Computed values

PdAuAg6 [P-6m2, hexagonal], Cu replacing Au, 1 out of 6 by HISS → density of states within about 0.4 eV of the Fermi energy 0.209 states/eV per atom
YbHg [Pm-3m], neutral Hg interstitial, 32-atom cell by HSE (remark: doubtful) → density of states within about 0.4 eV of the Fermi energy 0.422 states/eV per atom
Y6RuIn2 [P31m] by GGA-PBEsol → density of states within about 0.4 eV of the Fermi energy 1.216 states/eV per atom
Hf6NiTe2 [P31m, trigonal], neutral Ni-on-Hf antisite defect (14-fold site), cell size N_atoms = 27 by GGA-PBEsol → density of states within about 0.4 eV of the Fermi energy 0.629 states/eV per atom
LuAuIn [P31m, trigonal] by r2SCAN+SOC → density of states within about 0.4 eV of the Fermi energy 0.286 states/eV per atom
NiIn3 [P42/mnm], Pb substituting for In (6-fold site), 1 in 24 by r²SCAN → density of states within about 0.4 eV of the Fermi energy 0.470 states/eV per atom
VHf2TaC4 [R-3m, rhombohedral] by AM05 → density of states within about 0.4 eV of the Fermi energy 0.339 states/eV per atom
Co6HfGe4 [P-6m2] by HISS → density of states within about 0.4 eV of the Fermi energy 0.208 states/eV per atom
Ca2LaCu4Si4 [C2/m] by GGA-PBEsol → density of states within about 0.4 eV of the Fermi energy 0.458 states/eV per atom
CsNaHgF6 [P312, trigonal] by HSE (remark: doubtful: the run may have ended in a false, metastable or unconverged electronic or spin state) → density of states within about 0.4 eV of the Fermi energy 0.615 states/eV per atom
TaMo8 [I4/mmm, tetragonal], W replacing Mo (next to 6 Mo and 2 Ta), 1 out of 24 by r2SCAN+SOC → density of states within about 0.4 eV of the Fermi energy 0.527 states/eV per atom
Ta2AlC [Cmcm, orthorhombic] by r2SCAN+D3(BJ)-ATM+SOC → density of states within about 0.4 eV of the Fermi energy 0.316 states/eV per atom